Within r2SCAN meta-GGA, Cu2SiSe3 (Cc) is found to have a rms displacement along one axis (Si, 0 K) of 4.9 pm, a rms displacement along one axis (Si, 300 K) of 9.1 pm, a rms displacement along one axis (Cu, 0 K) of 5.4 pm, a rms displacement along one axis (Cu, 300 K) of 13.0 pm, a rms displacement along one axis (Se, 0 K) of 4.2 pm and a rms displacement along one axis (Se, 300 K) of 9.7 pm.

Within HSE06+SOC, p-type carriers in monoclinic S₅Ta (P2₁/m, #11) is found to have a Seebeck coefficient at 600 K (doping 1e+18 per cm³) of -12 μV/K, a Seebeck coefficient at 600 K (doping 1e+19 per cm³) of -12 μV/K, a Seebeck coefficient at 600 K (doping 1e+20 per cm³) of -13 μV/K and a Seebeck coefficient at 600 K (doping 1e+21 per cm³) of -15 μV/K.

Within r2SCAN meta-GGA, hexagonal Ge₃SSc₅ (P6₃/mcm, #193) is found to have a plasma energy of 1.7 eV, a root mean square Fermi speed of 0.19 ×10⁶ m/s, a states of both spins at Fermi level of 0.60 per eV per atom, an electron phonon coupling lambda of 0.25, a transport electron phonon coupling of 0.29 and a phonon energy below which half of the transport coupling lies of 21 meV.

Within r2SCAN meta-GGA, SrSbAsO6 (P312) is found to have a largest Pockels coefficient of 0.67 pm/V, a largest n3r of 4.31 pm/V and a largest n3r over the permittivity along the field of 0.41 pm/V.

Within r2SCAN+rVV10 and r2SCAN, trigonal CdSe₂Zn (P3m1, #156) is found to have an electron Frohlich coupling of 0.380, an electron polaron binding of 11 meV, an electron polaron mass of 0.12 m_e, a hole Frohlich coupling of 0.975, a hole polaron binding of 27 meV and a hole polaron mass of 1.1 m_e.

Within PBEsol+SOC, cubic LaMgPt₄ (F4̄3m, #216) is found to have a superconducting temperature at other mu star (0.10) of 1.2 K and a superconducting temperature at other mu star (0.16) of 0.42 K.

Within r2SCAN meta-GGA, monoclinic MgO₁₆W₄Zn₃ (P2, #3) is found to have a largest longitudinal e of 0.26 C/m², a largest longitudinal d of 2.3 pC/N, a largest shear d of 5.5 pC/N, a size of hydrostatic d of 0.8 pC/N, a largest longitudinal g of 16.7 mV m/N and a largest thickness coupling k2 of 0.2 %.

orthorhombic Ca₂MgPt₂ (Immm, #71) was studied in PBEsol+SOC, where its plasma energy equals 4.5 eV, its root mean square Fermi speed equals 0.61 ×10⁶ m/s, its coupling weighted logarithmic mean phonon energy equals 13 meV, its coupling weighted root mean square phonon energy equals 17 meV, its lambda times mean square phonon energy equals 63 meV² and its phonon energy below which half of lambda lies equals 13 meV.

Within r2SCAN meta-GGA, L12 FePd₃ (300 K) is found to have a frequency below which heat is carried (50%) of 72 cm-1 and a frequency below which heat is carried (90%) of 157 cm-1.

rhombohedral Cd₄Se₃Te (R3m, #160) was studied in r2SCAN and r2SCAN+rVV10, where its electronic permittivity equals 6.95, its ionic permittivity equals 3.34, its refractive index equals 2.64, its birefringence equals 0.018, its reflectance below the gap equals 0.202 and its electronic polarisability equals 37.9 Å³ per formula unit.

tetragonal Bi₂ClO₄Y (P4/mmm, #123) was studied in r2SCAN meta-GGA, where its rms displacement at 298 K (Cl, c) equals 0.137 Å and its rms displacement at 298 K (Cl, perpendicular to c) equals 0.129 Å.

Within r2SCAN meta-GGA, trigonal CaO₆PtTe (P312, #149) is found to have a refractive indices for light polarised (across c) of 2.189 and a refractive indices for light polarised (along c) of 1.777.

Within r2SCAN meta-GGA, monoclinic LaP₇ (P2₁/c, #14) is found to have an electron Frohlich coupling of 0.501, an electron polaron binding of 11 meV and a mean longitudinal polar phonon of 22 meV.

Ta4C3 (R3m) was studied in r2SCAN meta-GGA, where its plasma energy equals 2.0 eV, its root mean square Fermi speed equals 0.33 ×10⁶ m/s, its coupling weighted logarithmic mean phonon energy equals 27 meV, its coupling weighted root mean square phonon energy equals 45 meV, its lambda times mean square phonon energy equals 580 meV² and its phonon energy below which half of lambda lies equals 20 meV.

orthorhombic MgPtSi (Pnma, #62) was studied in r2SCAN meta-GGA, where its thermal expansion at 300 K (a) equals 21.0 ppm/K, its thermal expansion at 300 K (b) equals 23.0 ppm/K and its thermal expansion at 300 K (c) equals -2.5 ppm/K.

Within r2SCAN meta-GGA, SrGeRuO5 (C2/c) is found to have a vibrational free energy (50 K) of 68 meV/atom, a vibrational free energy (100 K) of 67 meV/atom, a vibrational free energy (200 K) of 58 meV/atom, a vibrational free energy (298 K) of 41 meV/atom, a vibrational free energy (600 K) of -45 meV/atom and a vibrational free energy (1000 K) of -214 meV/atom.

monoclinic CaF₁₂Sb₂ (C2, #5) was studied in r2SCAN and r2SCAN+rVV10 (remark: signs depend on the cell's orientation), where its Pockels coefficient (r63) equals -0.04 pm/V and its Pockels coefficient (r43) equals -0.01 pm/V.

Within r2SCAN meta-GGA, Rb2USi4O12 (P-1) (remark: without LO-TO splitting) is found to have a highest zone-center phonon of 1174 cm-1.

Within HSE06+SOC, mobile electrons in monoclinic InSe₃Te (P2₁/m, #11) is found to have a Seebeck coefficient at 300 K (doping 1e+18 per cm³) of 1 μV/K, a Seebeck coefficient at 300 K (doping 1e+19 per cm³) of 1 μV/K, a Seebeck coefficient at 300 K (doping 1e+20 per cm³) of 0 μV/K and a Seebeck coefficient at 300 K (doping 1e+21 per cm³) of -1 μV/K.

Within HSE06+SOC, mobile electrons in orthorhombic BaMgSe₂ (Cmcm, #63) is found to have a Seebeck coefficient at 600 K (doping 1e+18 per cm³) of -484 μV/K, a Seebeck coefficient at 600 K (doping 1e+19 per cm³) of -289 μV/K and a Seebeck coefficient at 600 K (doping 1e+20 per cm³) of -118 μV/K.

Within r2SCAN+SOC, mobile electrons in monoclinic CaSn₅Te₆ (C2/m, #12) (remark: The undoped crystal's own electrons and holes change the coefficient by 10 μV/K or more up to 10¹⁸ per cm³ at 600 K and up to 10¹⁹ at 900 K, and the second set's often at heavier doping and lower temperature too. Those values hang on the gap, and on giving electrons and holes the same relaxation time. r2SCAN usually makes a gap too narrow. HSE06 gives these bands a gap of 0.51 eV) is found to have a Seebeck coefficient at 600 K (doping 1e+18 per cm³) of -420 μV/K, a Seebeck coefficient at 600 K (doping 1e+19 per cm³) of -356 μV/K, a Seebeck coefficient at 600 K (doping 1e+20 per cm³) of -207 μV/K and a Seebeck coefficient at 600 K (doping 1e+21 per cm³) of -80 μV/K.

orthorhombic CaS₄Tm₂ (Pnma, #62) was studied in r2SCAN meta-GGA (remark: without LO-TO splitting), where its highest zone-center phonon equals 332 cm-1.

monoclinic Bi₄O₁₁V₂ (Cm, #8) was studied in r2SCAN meta-GGA, where its spontaneous polarisation equals 69.2 μC/cm², its switching barrier upper bound equals 52.8 meV/atom, its polar well depth upper bound equals 52.8 meV/atom, its ideal switching field upper bound equals 13.4 MV/cm and its non-polar reference's energy above the crystal equals 52.8 meV/atom.

C4H14O6P2Sn (P21/c) was studied in r2SCAN+rVV10, where its mean phonon frequency (Sn) equals 156 cm-1, its mean phonon frequency (H) equals 1591 cm-1, its mean phonon frequency (C) equals 677 cm-1, its mean phonon frequency (P) equals 574 cm-1 and its mean phonon frequency (O) equals 486 cm-1.

Within r2SCAN meta-GGA, alpha-B₂CuO₆Sr₂ (300 K) is found to have a lattice thermal conductivity within one 100 nm grain (a) of 2.0 W/(m K), a lattice thermal conductivity within one 100 nm grain (b) of 2.8 W/(m K) and a lattice thermal conductivity within one 100 nm grain (c) of 2.7 W/(m K).

rhombohedral HgMgTe₂ (R3m, #160) was studied in HSE06+SOC, where its undoped Seebeck coefficient (a, 600 K) equals -382 μV/K, its undoped Seebeck coefficient (a, 900 K) equals -272 μV/K, its undoped Seebeck coefficient (c, 600 K) equals -566 μV/K and its undoped Seebeck coefficient (c, 900 K) equals -368 μV/K.

Within r2SCAN+rVV10, monoclinic As₃Cd₂PSn₂ (C2, #5) is found to have a mean phonon frequency (Cd) of 99 cm-1, a mean phonon frequency (Sn) of 134 cm-1, a mean phonon frequency (As) of 170 cm-1 and a mean phonon frequency (P) of 280 cm-1.

Within r2SCAN+U, orthorhombic BaNiO₅Sm₂ (Immm, #71) is found to have a rms displacement along one axis at 0 K (Ba) of 0.040 Å, a rms displacement along one axis at 0 K (Sm) of 0.030 Å, a rms displacement along one axis at 0 K (Ni) of 0.041 Å and a rms displacement along one axis at 0 K (O) of 0.060 Å.

orthorhombic BaCuS₃Y (Cmcm, #63) was studied in r2SCAN meta-GGA, where its band gap's slope at 300 K (by vibrations at a fixed lattice) equals -0.31 meV/K, its band gap's zero point shift (by vibrations at a fixed lattice) equals -117 meV and its band gap's shift at 300 K (by vibrations at a fixed lattice) equals -174 meV.

rhombohedral Al₃GaO₆ (R3̄, #148) was studied in r2SCAN meta-GGA, where its mean linear thermal expansion (1300 K) equals 8.7 ppm/K.

Within PBEsol+SOC, cubic As₆Ir₇Mg₄ (Im3̄m, #229) is found to have a resistivity rise at 300 K of 0.36 % per K, a resistivity at 77 K of 16 μΩ cm, a resistivity of 8nm wire along best of three axes at 300 K of 110 μΩ cm, a current weighted mean free path at 300 K of 4.3 nm, a Drude lifetime at 300 K of 11 fs and an electronic thermal conductivity by Wiedemann Franz at 300 K of 8.3 W/(m K).

tetragonal CoK₄O₄ (P4₂/nmc, #137) was studied in r2SCAN+U (remark: without LO-TO splitting), where its highest zone-center phonon equals 655 cm-1.